Computed values

1. 3C-silver: vdW-DF-C09 density of states within about 0.4 eV of the Fermi level 0.281 states/eV per atom
2. TiPdSi2 (Pmn2_1), (100) slab, 5.9 Å film: r2SCAN+rVV10 work function 4.66 eV
3. CdZn2O3 (P2_1), Ga substituting for Zn (site 2 of 2), 1 in 8: GGA-PBEsol (remark: doubtful: it relaxed to a cell whose proportions differ from the given one's by over 8%) theoretical gap between filled and empty levels 0.000 eV
4. ordered Hf0.5Zr0.5C (R-3m), neutral Zr-on-Hf antisite defect, 28-atom cell: GGA-PBE density of states within about 0.4 eV of the Fermi level 0.153 states/eV per atom
5. SrBi3 (Pm-3m): GGA-PBEsol (remark: doubtful) density of states within about 0.2 eV of the Fermi level 0.482 states/eV per atom, mean Fermi velocity 9.239 10⁵ m/s
6. GeSb2Se2Te2 (R-3m), (10-11) slab, 10.6 Å film: r2SCAN+rVV10 (remark: doubtful: it includes the strain energy of another functional's geometry) surface energy 0.29 J/m²
7. silver carbonate (P2_1/m): RPBE theoretical smallest direct gap 1.303 eV
8. ScGa2AlO6 (R3): GGA-PBEsol volume 10.0 Å³ per atom
9. TeSeO6 (C2), isolated sheet, 1 layer: DFT-LDA ionization energy 9.31 eV
10. BaCd2P2 (P-3m1), (11-20) slab, 6.7 Å film: GGA-PBEsol ionization energy 3.86 eV
11. NbW2MoSe8 (P-6m2), neutral Se-on-W antisite defect, 36-atom cell, from the pure elements: r2SCAN+D3(BJ) formation energy 4.63 eV
12. vanadium monoboride, (001) surface slab, about 9 Å thick: GGA-PBE theoretical band gap 0.00 eV
13. calcite-type aluminum orthoborate (R-3c), Pb substituting for Al, 1 in 8: GGA-PBEsol net spin moment of the cell 1 μB, largest spin moment on one atom 0.182 μB
14. ZrWN2O2 (Pc): GGA-PBEsol electron effective mass 0.73 electron masses
15. lead metastannate (Cmcm), (110) slab, 6.2 Å film: GGA-PBEsol surface energy 0.82 J/m²
16. tetradymite-type Bi2Se2Te, isolated sheet, 3 layers: r2SCAN+rVV10 ionization energy 5.67 eV
17. hexagonal-diamond Ge (P63/mmc), neutral O interstitial, under +1.2% of biaxial strain in the (0001) plane, 36-atom cell: DFT-LDA theoretical gap between filled and empty levels 0.000 eV
18. ordered W0.5Mo0.5Te2 (Pmn2_1): r²SCAN (remark: doubtful: it includes the strain energy of another functional's geometry) formation energy -0.17 eV per atom
19. hexagonal tungsten disilicide (P6_222), Ga substituting for Si, 1 in 18: AM05 (remark: doubtful: it includes the strain energy of another functional's geometry) substitution energy 0.32 eV
20. ordered Sc0.25In0.5Al0.125Ga0.125N (Amm2): GGA-PBE (remark: doubtful: the cell and its end members may not have kept one structure) energy of mixing from ScIn2GaN4 and ScIn2AlN4 in the Cmmm structure -4.683 meV/atom
21. RuGe (Pm-3m), (110) surface, 12.7 Å film: DFT-LDA work function 5.07 eV
22. ScInSi2O7 (C2), N substituting for O (site 3 of 4), 4.76% N: GGA-PBEsol net spin moment of the cell 1 μB, largest spin moment on one atom 0.501 μB
23. ScAlPb4Nb2O12 (Amm2): GGA-PBE highest zone-centre vibration of the computed cell 853.0 cm⁻¹
24. NiAgAl2 (R-3m): EAM (force field) (remark: doubtful: it relaxed to a cell whose proportions differ from the given one's by over 8%) bulk modulus 104 GPa
25. GaAlO3 (Cm): GGA-PBE volume 10.3 Å³ per atom
26. In3PAsSb (Imm2), (100) slab, 10.9 Å film: GGA-PBE ionization energy 4.64 eV
27. gold(III) oxide (Fdd2), (010) slab, 13.0 Å film: GGA-PBEsol (remark: doubtful: it includes the strain energy of another functional's geometry) surface energy 1.51 J/m²
28. MgZnSnO4 (Pmc21): MACE-MPA-0+D3(BJ) (machine-learned potential) bulk modulus 94 GPa
29. ordered Ba0.5Sr0.5Pd2As2 (C2/m), Si substituting for As (site 1 of 2), 1 in 12: GGA-PBE substitution energy -0.05 eV
30. ordered YTa0.5Nb0.5O4 (P2), neutral Nb-on-Y antisite defect (site 2 of 2), 24-atom cell: GGA-PBE net spin moment of the cell 2.001 μB
31. In2BAs3 (Imm2), (100) surface, 3.9 Å film: r²SCAN surface energy 0.38 J/m²
32. ordered Sc0.5Al0.5N (R-3m), Si substituting for Al, 1 in 7: PET-OMAD-S (machine-learned potential) substitution energy 1.34 eV